Calculated properties

r2SCAN ΔSCF on r2SCAN+rVV10 geometries predicts that a C atom (in a molecule with no bond to the surface; bonded to 2 O and C) of intact adsorbed acetic acid on a-Si3N4 surface at coverages of 4.3 nm⁻² for NH2 and 4.3 nm⁻² for NH (areal coverage of 0.86 per square nanometer) (remark: not checked against measurements; one small patch, and a learned potential made the glass; the surface is metastable, as it has a lower form) has an initial-state contribution to the C 1s core-level shift relative to C bonded to 2 O and C in gas-phase AcOH of -0.74 eV. r2SCAN meta-GGA gives a Ga atom (bonded to 4 O; 3.52 Å from the defect) at an O vacancy (charge 0; the missing O was bonded to 2 Ga and 1 Zn; nearest metals Ga at 1.4 Å, Ga at 1.7 Å, Zn at 2.3 Å, Ga at 3.1 Å and Ga at 3.1 Å) in amorphous Ga-Zn-O with Ga:Zn = 2:1 (remark: such values missed their lab check; a learned potential made the glass) a quadrupole interaction constant C_Q of the ⁷¹Ga nucleus of 25.0 MHz and an asymmetry ηQ of the quadrupole coupling tensor of 0.58. LC-ωPBE-D3(BJ)/SMD//B3LYP-D4 gives the cleavage of the Si–Si bond in the Si cluster model Si(OH)3-SiH2F by aqueous F⁻ (3 extra explicit H2O, [etchant] = 1 M, associative alternative to the lowest pathway found) (remark: this method missed its lab check) a Gibbs energy of activation at 25 °C taken as the largest increase from the reactants or any preceding minimum of 70.5 kJ/mol. rev-vdW-DF2 gives substitutional W (for Ni) at the NiAl(110)‖BLG coincidence interface (area per solute 1.04 nm², commensurate at 9:20 surface cells, twist angle of 30°, in-plane strains of 0.8% and -1.2% in the graphene) (remark: not checked against measurements; an idealized interface, with no sites tried inside the graphene) a solute segregation energy to the energetically preferred site from a substitutional site in bulk NiAl (negative if bound) of -0.04 eV. PBEsol on HSE06 geometries gives B on Mg's site next to interstitial H in MgO (Fm-3m) (charge +1, spin 1/2, about Cs symmetry, nucleus: O with 1 B at 1.47 Å and 4 Mg at 2.12 to 2.24 Å, 1.47 Å from the atom with the most spin) (remark: this charge is never the stable one) a Fermi contact hyperfine coupling a_iso of ¹⁷O of -18.5 MHz, a ¹⁷O dipolar hyperfine coupling T (A∥ = a_iso + 2T) of -4.99 MHz, a ¹⁷O quadrupolar coupling constant CQ of -4.12 MHz and an atomic spin population (Voronoi partitioning) of 0.030 electrons. rev-vdW-DF2 gives Mo((CH3)3CN)2Cl2 adsorbed on Mo(110) precovered with 3.4 C2H5 per nm² (1.75 nm² surface supercell) (remark: this method missed its lab check on clean surfaces; it may split as it lands) an adsorption energy, with more negative values meaning stronger binding of -3.99 eV. HSE06 on r2SCAN geometries predicts that an O atom (bonded to 1 In, 2 Ga and 1 Zn; 2.87 Å from the defect) at an O vacancy with one H 3.9 Å away (charge -1; as H on metal; the missing O was bonded to 2 In and 1 Ga; the metals nearest to the vacant site are In at 1.6 Å, In at 2.0 Å, In at 2.9 Å, In at 3.5 Å and Ga at 3.5 Å) in low-density amorphous structure of InGaZnO4 at 5.24 grams per cubic centimetre (remark: such values missed their lab check; a learned potential made the glass; metals trap two of the electrons, and in HSE06 such forms are almost never as stable as charge +1; the sign means little, as η is near 1) has a ¹⁷O NMR quadrupolar coupling parameter C_Q of 2.88 MHz. rev-vdW-DF2 predicts that HI on Si-terminated tetragonal WSi2(112) in the presence of preadsorbed chlorine (4.8 × 10¹⁴ atoms/cm²) (1.24 nm² surface supercell) has an I-H bond length of the adsorbed species of 1.64 Å. PBE0-D3(BJ)//ωB97X-D3(BJ) gives an intermediate complex in the ligand exchange RuF5 + SiH2I2 → RuF4I + SiH2FI in the gas phase (quartet, with both the old and the new bonds) (remark: not checked against measurements) a ΔH_298 with respect to the isolated reactants of -67.6 kJ/mol. PBEsol on r2SCAN geometries gives an extra Ru atom in amorphous GeO2 (charge 0, mean over cells' lowest sites) (remark: not checked against measurements; a learned potential made the glass) an incorporation energy with respect to bulk Ru of 2.97 eV and a solution energy relative to a free Ru atom of -4.80 eV. RPBE on r2SCAN geometries gives Cr migration by the vacancy mechanism in NbSi2 (P6222) (on Nb's site, paired with a vacancy of Nb) (remark: the same calculation in r2SCAN missed its lab check; an upper bound) a Q at fixed vacancy concentration of 4.46 eV. r2SCAN+rVV10 predicts that an O atom (in C5MoO5; bonded to C; O-C 1.14 Å) of reacted Mo(CO)6 (split into C5MoO5 (on Pd) and CO (on Pd)) on pristine Pd(111) (areal coverage of 0.95 per square nanometer) (remark: other products may be lower) has a vertical distance above the highest heavy atom of the adsorbate-free surface of 5.2 Å. r2SCAN meta-GGA gives the (100) surface of Si2N2O (Cmc21) (sinoite structure, axes c < b < a, 17.8 Å slab, a cut that shares one atomic plane's atoms between the two sides, with O outermost on both sides, reconstructed in a cell of 7.33 × 7.33 Å at 97°, on one of the slab's two faces, for the outermost O atom) (remark: may depend on the slab's thickness; the clean faces are a reconstruction, which may need heat to form; the slab may have begun to change phase, so it may depend on the thickness) a net Bader charge of -1.59 e and a shortest oxygen-silicon distance of 1.71 Å. RPBE on rescaled rev-vdW-DF2 geometries predicts that one Mo atom filling a single Ni vacancy 1.4 Å beneath the Al-terminated (100) facet of NiAl (remark: the same calculation in rev-vdW-DF2 missed its lab check on pure metals; the clean slab may be magnetic) has a reaction energy for substituting Mo for Ni, consuming solid Mo and forming ferromagnetic solid Ni of 1.05 eV. r2SCAN meta-GGA gives Sn at the Ru(0001)/TiN(111) coincidence interface with N-terminated TiN (1 solute per 1.01 nm², 16:13 surface unit cell match, twist angle 13.9°, TiN strain 0.3% and 0.3%) (remark: not checked against measurements; an idealized interface, with no sites tried inside the TiN) a solute free-surface segregation energy, TiN fracture surface vs bulk Ru substitutional site (negative if favourable) of -2.48 eV. r2SCAN+rVV10 predicts that the etch step (*C)2(*CH)CH + Br(g) → (*C)2(*CH)C• + HBr(g) (Br• taking H) on H-terminated diamond(100)-(2×1) with one H per dimer atom (surface unit cell of 1.01 nm²) (remark: this method missed its lab check on barriers; no saddle was found; semilocal DFT tends to lower or remove radicals' barriers; the gas has taken charge in one state, which semilocal DFT tends to put too low) has an Ea from the adsorbed state of 1.32 eV. r2SCAN meta-GGA predicts that Al1 As1 (F-43m) (uniaxial strain ⊥ (110), zero transverse strain) has an Al-As bond length (most elongated bond of this type) under a tensile strain of 0% of 2.457 Å, an Al-As bond length (most elongated bond of this type) under a tensile strain of 1.2% of 2.472 Å, an Al-As bond length (most elongated bond of this type) under a tensile strain of 3% of 2.494 Å, an Al-As bond length (most elongated bond of this type) under a tensile strain of 6% of 2.535 Å, an Al-As bond length (most elongated bond of this type) under a tensile strain of 9% of 2.578 Å and an Al-As bond length (most elongated bond of this type) under a tensile strain of 12% of 2.625 Å. r2SCAN+rVV10//rev-vdW-DF2 predicts that breakdown of Ru(C2H5)Cl(CO)3 already adsorbed on Al/Ru-terminated RuAl(110) into RuCl(CO)3* and C2H5* (remark: this method puts whole depositions too far uphill; a ligand is bound by another atom than usual; the slab's lower magnetic state isn't used) has a reaction energy with each species adsorbed separately of -0.37 eV. RPBE on r2SCAN geometries gives Cr dissolved in B2 Zr1 (P6/mmm) (Δμi ≤ 0 and vacancy E_f ≥ 0 as the only bounds on the rich limits, no limits from other compounds) (remark: the same calculation in r2SCAN missed its lab check; may not be converged with the cell's size; this route is in doubt) a Q (V_Zr mechanism, equilibrium, Zr-rich, from the most stable site) of 9.82 eV and a Q (V_Zr mechanism, equilibrium, B-rich, from the most stable site) of 6.83 eV. ωB97X-D3(BJ) predicts that the transition state for the gas-phase protolysis reaction SiClI2CH3 + HI → SiClI3 + CH4 (via the spin-singlet route) has a d(Si–C) of the breaking bond of 2.11 Å, a MBO(Si–C) for the breaking bond of 0.66, a d(H–I) of the breaking bond of 2.08 Å, a MBO(H–I) for the breaking bond of 0.35, a Si-I distance (forming bond) of 2.96 Å and a Mayer bond order of the forming Si-I bond of 0.50. harmonic transition-state theory on r2SCAN+rVV10//rev-vdW-DF2 predicts that the elementary step *Si2H6 → *SiH3SiH2 + *H on the Ni/Si-terminated (010) facet of NiSi in the cell setting with b < a < c (remark: the same calculation in rev-vdW-DF2 missed its lab check on barriers; an adsorbate has partly split; further bonds break past the saddle) has a log10(kf/s⁻¹) at 200 °C of 10.8, a log10(kf/s⁻¹) at 300 °C of 11.2 and a log10(kf/s⁻¹) at 400 °C of 11.6. RPBE//r2SCAN+rVV10 gives the reaction BH3(g) + Cl* → BH2* + HCl(g) (exchange with a surface group; the two bonds swap partners) at a surface Ge atom on Ge(111):Cl (surface cell area 1.25 nm²) (remark: not checked against measurements) an Ea from the adsorbed state of 1.81 eV, a transition state energy with respect to the isolated reactants of 2.30 eV, an activation energy of the reverse reaction starting from the adsorbed products of 2.06 eV and a maximum uphill energy along the full pathway through desorption, from any state to any later one of 2.30 eV. rev-vdW-DF2 predicts that SiH3SiH2 adsorbed on Si-terminated Mo3Si(110) precovered with 8.9 Si per nm² (1.35 nm² cell) has a sum of net atomic Bader charges over the adsorbate of 0.17 e, a work function change upon adsorption, ΔΦ of -0.22 eV and a harmonic ν_max of the adsorbate of 2160 cm^-1. r2SCAN meta-GGA predicts that an O atom (bonded to 1 In, 1 Ga and 1 Zn; to 2 In, 1 Ga and 1 Zn without the defect; 3.29 Å from the defect) at an O vacancy (charge 0; the missing O was bonded to 2 In and 1 Zn; nearest metals In at 1.9 Å, Zn at 2.3 Å, Zn at 2.6 Å, In at 2.7 Å and Zn at 3.2 Å) in amorphous InGaZnO_x (In/Ga/Zn molar ratio 2/1/2) (remark: not checked against measurements; a learned potential made the glass; it may ionize in a larger cell; with the core hole its sign may differ) has an O 1s BE shift (initial state only) vs. mean O BE of the defect-free film of -0.04 eV and an O 1s BE shift (initial state only, same atom, defective minus pristine) of -0.37 eV.